When a surface Al atom (bonded to 6 Ru and 4 Al, and to Si of the adsorbate; 0.1 Å above the adsorbate-free surface's top heavy atom) beside intact adsorbed SiI4 on pristine RuAl(110) (areal coverage of 1.00 per square nanometer) is calculated with r2SCAN+rVV10 (remark: at best metastable, as a reacted form is lower), the d_min(Al–Ru) is 2.58 Å, the maximum bond distance r_max(Al–Ru) is 2.62 Å, the shortest Al-Al bond distance is 2.93 Å, the max. Al-Al bond distance is 2.98 Å and the Al–Si bond length to the adsorbate is 2.64 Å.